Simulation summary

Q: What does r²SCAN give for the Mo_{Mg} defect in ordered Mg0.25Zn0.75Se (P-43m, No. 215) (an ordered alloy)?
A: The nearest-neighbour Mo–Se distance, charge state -1 is 2.64 angstrom and the Mo displacement from the ideal lattice site, charge state -1 is 0.09 angstrom.

Q: What does HSE06-D3(BJ)//r2SCAN+rVV10 give for the etch step (*Si)2(*SiH)Si(OH) + HF(g) + HF(g) → (*Si)2(*SiH)SiF + HF(g) + H2O(g) (HF replacing OH, with a second HF as the proton's relay) on Si(100)-(2×1), with one OH and one H on each dimer, and every OH on the same side of the row (1.18 nm² cell) (remark: r2SCAN+rVV10 missed its lab check on barriers; a barrierless path may exist; a higher saddle may lie on the way; the saddle covers only a later part of the step; the surface is metastable, as it has a lower form)?
A: The energy barrier from the adsorbed state is 0.84 eV and the overall barrier height with desorption, max(Ej − Ei) for state j after state i is 1.07 eV.

Task: estimate the HSE06 on r2SCAN geometries result for an O atom (bonded to 1 In and 2 Ga; 3.95 Å from the defect) at interstitial H (charge +1; as a hydroxyl; nearest metals Ga at 2.3 Å, In at 2.5 Å, In at 2.5 Å, Ga at 2.6 Å and Ga at 2.8 Å) in a-In–Ga–Zn–O with cation ratio In:Ga:Zn = 1:4:1 (remark: such values missed their lab check; a learned potential made the glass).
Answer: ¹⁷O QCC (C_Q) 5.60 MHz

Q: What does HSE06 + transition-state theory with r2SCAN prefactors give for an O vacancy holding one H in amorphous In-Ga oxide (In:Ga = 1:1) (mean over sites) (remark: a learned potential made the glass; not checked against measurements; in r2SCAN it would probably ionise first at some sites)?
A: The log10 rate constant (s⁻¹) at 100 °C for M–H → M′–H transfer over the lowest barrier, q = +1 is -7.1 and the log10 rate constant (s⁻¹) at 250 °C for M–H → M′–H transfer over the lowest barrier, q = +1 is -1.3.

Task: estimate the r2SCAN ΔSCF on r2SCAN+rVV10 geometries result for a C atom (in C2H6N; bonded to 3 H and N; one of 2 alike) of reacted SiMe3(NMe2) (split into C3H9Si (on O) and C3H9N (with CH3 from the slab, with no bond to the surface)) on α-cristobalite SiO2(101) with 4.9 OCH3 per nm² (coverage 0.61 per nm²) (remark: its lab check passed, but had no case like this; other products may be lower).
Answer: C 1s binding energy (referenced to the vacuum level of the adsorbate-free surface, calibrated to one measured line) 290.14 eV

Task: estimate the r²SCAN result for an In atom (bonded to 6 O; 3.77 Å from the defect) at an O vacancy with one H 2.3 Å away (charge -1; as H on metal; the missing O was bonded to 3 In; the metals nearest to the vacant site are In at 1.3 Å, In at 2.0 Å, In at 2.5 Å, In at 3.7 Å and In at 3.8 Å) in non-crystalline In-Ga oxide of metal composition In:Ga = 3:1 (remark: such values missed their lab check, which had only other elements; a learned potential made the glass; the structure isn't a minimum in HSE06; it may ionize in a larger cell; metals trap two of the electrons, and in HSE06 such forms are almost never as stable as charge +1).
Answer: ¹¹⁵In C_Q -253 MHz and asymmetry parameter of the nuclear quadrupole interaction 0.47

Task: estimate the r2SCAN+rVV10 result for the band of the antisymmetric B-F stretch of F bonded to B (one mode per cell) at the reacting site before the step F* + BF2* → BF3 (earlier: BF3 dissociates at its bond to F) on clean (111) surface of rhodium (1.0 nm² cell) (remark: such values missed their lab check in r2SCAN+rVV10).
Answer: harm. freq. 1183 cm^-1

Q: What does B2GP-PLYP-D3(BJ)//ωB97X-D3(BJ) give for the gas-phase dissociative ionization e⁻ + Cr(CO)5(CNMe) → Cr(CO)5⁺ + CNMe + 2 e⁻ (CNMe: methyl isocyanide) (remark: this method's mean absolute error is over its lab check's limit; the double hybrid and the other functionals disagree; a ground state's spin is unsure)?
A: The 0 K thermochemical threshold energy is 11.15 eV.

Q: What does LAK on r2SCAN geometries give for an O atom (bonded to 3 Ga and 1 Zn; 2.90 Å from the defect) at an O vacancy holding two H (charge +2; as one H on metal and a hydroxyl; the missing O was bonded to 3 Ga; nearest metals Ga at 1.8 Å, Ga at 1.8 Å, Ga at 2.5 Å, Ga at 3.3 Å and Ga at 3.4 Å) in amorphous Ga-Zn oxide (Ga:Zn = 5:1) (remark: such values missed their lab check; a learned potential made the glass)?
A: The ¹⁷O QCC (C_Q) is -3.09 MHz.

Task: estimate the HSE06 on r2SCAN geometries result for an O atom (bonded to 2 In and 2 Zn; 3.68 Å from the defect) at interstitial H (charge -1; as a hydroxyl; nearest metals Ga at 2.3 Å, Ga at 2.4 Å, In at 2.5 Å, Ga at 2.6 Å and In at 2.9 Å) in a-In–Ga–Zn–O with cation ratio In:Ga:Zn = 1:2:1 (remark: such values missed their lab check; a learned potential made the glass; metals trap two of the electrons, and in HSE06 such forms are almost never as stable as charge +1; includes a lasting rearrangement of the glass).
Answer: ¹⁷O QCC (C_Q) 1.62 MHz

Task: estimate the ωB97M-V/SMD//B3LYP-D4 result for the aqueous SiF3-OSi(OH)F2 + HF2⁻ reaction (Si–O cleavage, SiO2 cluster model) (3 further explicit waters, etchant at 1 mol/L, associative path) (remark: this method missed its lab check).
Answer: Gibbs free energy of activation ΔG‡ at 25 °C for the greatest climb from the reactants or any previously reached minimum (whether or not on the path) 25.6 kJ mol⁻¹ and per-bond log10 TST rate (rate in s⁻¹) for 1 M etchant at T = 25 °C 8.3

Q: What does HSE06 on r2SCAN geometries give for an In atom (bonded to 6 O; to 5 O without the defect; 2.70 Å from the defect) at interstitial H (charge +1; as a hydroxyl; nearest metals In at 2.6 Å, In at 2.6 Å, In at 2.6 Å, In at 2.7 Å and Zn at 2.8 Å) in non-crystalline In-Zn oxide of metal composition In:Zn = 2:1 (remark: such values missed their lab check, which had only other elements; a learned potential made the glass; includes a lasting rearrangement of the glass)?
A: The ¹¹⁵In C_Q is 273 MHz.

Q: What does r2SCAN+rVV10 give for tetragonal (P42/nmc) ZrO2 with Lu on 6.25% of the cation sites and compensating vacancies on 1.56% of the O sites (clamped to the polar phase's (001) plane at 0% biaxial strain, in its own lowest orientation, one quasi-random Zr30Lu2O63 cell) (remark: this method missed its lab check)?
A: The energy referenced to the polar Pca21 film is 12.3 meV per formula unit.

Q: What does r²SCAN give for the F_{i} defect in WC (P-6m2, No. 187) (most stable site, F next to 3 W and 6 C)?
A: The shortest F-W interatomic distance is 1.90 angstrom, the shortest F-C interatomic distance is 2.30 angstrom and the separation of the fluorine atom from the closest ideal F-neighboring tungsten lattice site is 1.68 angstrom.

Task: estimate the HSE result for the Ir_{Ga} defect in 3C-GaP (in its lowest form at each charge) (remark: the spin is unsure; not checked against measurements).
Answer: CTL (0/-1) referenced to the valence band edge, cell volume changed hydrostatically by -1.5% 1.137 eV, CTL (0/-1) referenced to the valence band edge, cell volume changed hydrostatically by +1.5% 1.099 eV, thermodynamic transition level 0/-1 above the valence band edge for -2% biaxial strain on (001), in the most stable defect orientation 1.214 eV, thermodynamic transition level 0/-1 above the valence band edge for +2% biaxial strain on (001), in the most stable defect orientation 1.104 eV, (0/-1) charge transition level above the VBM at -1% strain under uniaxial stress along [110], most favorable defect orientation 1.094 eV and (0/-1) charge transition level above the VBM at +1% strain under uniaxial stress along [110], most favorable defect orientation 1.181 eV

Q: What does optB88-vdW//rev-vdW-DF2 give for the reaction Si3H8* → SiH3SiH2SiH2* + H* on Si-terminated tetragonal WSi2(112) precovered with 18.5 W per nm² (1.24 nm² cell) (remark: the same calculation in rev-vdW-DF2 missed its lab check on clean surfaces' barriers; the layer is metastable; no saddle, as the path falls straight to the products; a reactant or product has no intact minimum; further bonds break past the saddle)?
A: The highest energy on the proposed pathway, relative to the vapour-phase reactant is -6.51 eV.